Calculated properties

DFT (r2SCAN) run on FeNi2AuN (space group P4/mmm) finished: plasma frequency = 3.17 eV, rms Fermi velocity = 2.79 ×10⁵ m/s, resistivity times mean free path = 14.8 ×10⁻¹⁶ Ω m², lowest plasma frequency = 2.52 eV, highest plasma frequency = 3.45 eV, resistivity times mean free path along best axis = 12.6 ×10⁻¹⁶ Ω m²
DFT (r2SCAN) run on ZrTi2Mn9 (space group C2/m) finished: plasma frequency = 1.24 eV, rms Fermi velocity = 1.19 ×10⁵ m/s, resistivity times mean free path = 41.8 ×10⁻¹⁶ Ω m², lowest plasma frequency = 1.00 eV, highest plasma frequency = 1.38 eV, resistivity times mean free path along best axis = 32.6 ×10⁻¹⁶ Ω m²
DFT (r2SCAN) run on Y4CPSe2 (space group P2/m) finished: plasma frequency = 3.62 eV, rms Fermi velocity = 6.91 ×10⁵ m/s, resistivity times mean free path = 26.5 ×10⁻¹⁶ Ω m², lowest plasma frequency = 3.24 eV, highest plasma frequency = 3.87 eV, resistivity times mean free path along best axis = 24.4 ×10⁻¹⁶ Ω m²
r2SCAN+rVV10 run on Ba3ZnIn (space group Cmcm) finished: plasma frequency = 2.60 eV, rms Fermi velocity = 4.21 ×10⁵ m/s, resistivity times mean free path = 32.1 ×10⁻¹⁶ Ω m², lowest plasma frequency = 1.40 eV, highest plasma frequency = 3.03 eV, resistivity times mean free path along best axis = 23.0 ×10⁻¹⁶ Ω m²
DFT (r2SCAN) run on MnNi2 (space group C2/m) finished: plasma frequency = 5.27 eV, rms Fermi velocity = 5.14 ×10⁵ m/s, resistivity times mean free path = 11.0 ×10⁻¹⁶ Ω m², lowest plasma frequency = 5.01 eV, highest plasma frequency = 5.42 eV, resistivity times mean free path along best axis = 9.92 ×10⁻¹⁶ Ω m²
DFT (r2SCAN) run on Ti3MoPd (space group Cmcm) finished: plasma frequency = 3.20 eV, rms Fermi velocity = 2.93 ×10⁵ m/s, resistivity times mean free path = 15.0 ×10⁻¹⁶ Ω m², lowest plasma frequency = 1.99 eV, highest plasma frequency = 3.74 eV, resistivity times mean free path along best axis = 11.3 ×10⁻¹⁶ Ω m²
DFT (r2SCAN) run on Sc3Ru3As2P (space group P-62m) finished: plasma frequency = 3.96 eV, rms Fermi velocity = 5.63 ×10⁵ m/s, resistivity times mean free path = 18.4 ×10⁻¹⁶ Ω m², lowest plasma frequency = 1.33 eV, highest plasma frequency = 6.59 eV, resistivity times mean free path along best axis = 6.84 ×10⁻¹⁶ Ω m²
DFT (r2SCAN) run on MgNi2Zn (space group I4/mmm) finished: plasma frequency = 6.06 eV, rms Fermi velocity = 8.07 ×10⁵ m/s, resistivity times mean free path = 11.0 ×10⁻¹⁶ Ω m², lowest plasma frequency = 5.09 eV, highest plasma frequency = 7.64 eV, resistivity times mean free path along best axis = 6.75 ×10⁻¹⁶ Ω m²
DFT (r2SCAN) run on ZrAuSn2 (space group P4/nmm) finished: plasma frequency = 4.14 eV, rms Fermi velocity = 5.66 ×10⁵ m/s, resistivity times mean free path = 17.1 ×10⁻¹⁶ Ω m², lowest plasma frequency = 3.63 eV, highest plasma frequency = 4.37 eV, resistivity times mean free path along best axis = 15.5 ×10⁻¹⁶ Ω m²
DFT (r2SCAN) run on TaNiSi (space group Pnma) finished: plasma frequency = 2.68 eV, rms Fermi velocity = 2.62 ×10⁵ m/s, resistivity times mean free path = 19.0 ×10⁻¹⁶ Ω m², lowest plasma frequency = 2.24 eV, highest plasma frequency = 3.18 eV, resistivity times mean free path along best axis = 13.1 ×10⁻¹⁶ Ω m²
DFT (r2SCAN) run on LaRh2PdGa4 (space group R-3m) finished: plasma frequency = 4.57 eV, rms Fermi velocity = 5.68 ×10⁵ m/s, resistivity times mean free path = 14.8 ×10⁻¹⁶ Ω m², lowest plasma frequency = 2.74 eV, highest plasma frequency = 5.25 eV, resistivity times mean free path along best axis = 11.9 ×10⁻¹⁶ Ω m²
r2SCAN+U+rVV10 run on CsRb2Cu2Cl6 (space group C2/m) finished: plasma frequency = 0.77 eV, rms Fermi velocity = 1.15 ×10⁵ m/s, resistivity times mean free path = 101 ×10⁻¹⁶ Ω m², lowest plasma frequency = 0.06 eV, highest plasma frequency = 1.33 eV, resistivity times mean free path along best axis = 34.1 ×10⁻¹⁶ Ω m²
DFT (r2SCAN) run on Sc2Al (space group I4/mmm) finished: plasma frequency = 3.53 eV, rms Fermi velocity = 3.28 ×10⁵ m/s, resistivity times mean free path = 14.1 ×10⁻¹⁶ Ω m², lowest plasma frequency = 3.20 eV, highest plasma frequency = 3.68 eV, resistivity times mean free path along best axis = 13.2 ×10⁻¹⁶ Ω m²
r2SCAN+rVV10 run on CsPdSe (space group C2/m) finished: plasma frequency = 2.90 eV, rms Fermi velocity = 6.44 ×10⁵ m/s, resistivity times mean free path = 38.8 ×10⁻¹⁶ Ω m², lowest plasma frequency = 0.19 eV, highest plasma frequency = 4.84 eV, resistivity times mean free path along best axis = 14.2 ×10⁻¹⁶ Ω m²
DFT (r2SCAN) run on MgZrZnGa (space group Pmmm) finished: plasma frequency = 4.65 eV, rms Fermi velocity = 6.49 ×10⁵ m/s, resistivity times mean free path = 16.1 ×10⁻¹⁶ Ω m², lowest plasma frequency = 4.11 eV, highest plasma frequency = 5.11 eV, resistivity times mean free path along best axis = 13.7 ×10⁻¹⁶ Ω m²
DFT (r2SCAN) run on Ba3Zn2In (space group P4/mmm) finished: plasma frequency = 4.00 eV, rms Fermi velocity = 5.64 ×10⁵ m/s, resistivity times mean free path = 18.2 ×10⁻¹⁶ Ω m², lowest plasma frequency = 3.63 eV, highest plasma frequency = 4.17 eV, resistivity times mean free path along best axis = 16.2 ×10⁻¹⁶ Ω m²